{"formula": "Cu₂CdSiS₄", "sg": "I4̄2m", "xc": "GGA-PBEsol", "remark": "doubtful", "mean electronic relative permittivity": 7.968, "long-wavelength refractive index (mean over directions)": 2.823}
{"formula": "TiNbCN", "sg": "P4/mmm", "xc": "r²SCAN", "elastic Debye temperature [K]": 823.7}
{"formula": "HfTaNb₂N₄", "sg": "P4mm", "xc": "DFT-LDA", "remark": "doubtful: it includes the strain energy of another functional's geometry", "formation energy [eV per atom]": -1.8}
{"formula": "MgCdZn₃S₅", "sg": "R3m", "case": "-1% uniaxial strain parallel to [11̄00]", "xc": "r²SCAN", "theoretical smallest direct gap [eV]": 2.176}
{"formula": "Ta₃Pt₄Cu", "sg": "Pmmm", "xc": "r2SCAN+SOC", "formation energy [eV per atom]": -0.5}
{"formula": "HfSn₃S₄Se₄", "sg": "P3m1", "xc": "r2SCAN+D3(BJ)", "remark": "doubtful", "hole mass (harmonic mean over directions) [m_e]": 0.568}
{"formula": "Co₄PtNi", "sg": "P6/mmm", "xc": "r²SCAN", "density of states within about 0.2 eV of the Fermi level [states/eV per atom]": 0.717, "spin polarisation near the Fermi level [%]": -63.39, "largest spin moment on one atom [μB]": 2.103}
{"formula": "Ti₄IrAg", "sg": "P4/mmm", "xc": "HSE", "bulk modulus [GPa]": 150}
{"formula": "PdCuSn2", "sg": "Fm-3m", "xc": "HSE", "theoretical band gap [eV]": 0.0}
{"formula": "Rb₃Na₃As₂", "sg": "R3̄m", "xc": "N12-SX", "remark": "doubtful", "hole mass (harmonic mean over directions) [m_e]": 2.796}
{"formula": "Sr₂HfZrP₄", "sg": "P2/m", "xc": "HSE", "density of states within about 0.2 eV of the Fermi level [states/eV per atom]": 0.059}
{"formula": "HgMg3Te4", "sg": "Amm2", "case": "+2% uniaxial strain along [001]", "xc": "HSE", "theoretical band gap [eV]": 1.7}